First-principles data

## gaseous Nb(vinyl)Cl4, name: tetrachloro(vinyl)niobium
ωB97X-D3(BJ) results
Hirshfeld charge on the Nb atom: 0.75 e
Hirshfeld charge on the vinyl ligand: -0.12 e
least positive Hirshfeld charge on one Cl atom: -0.17 e
most positive Hirshfeld charge on one Cl atom: -0.15 e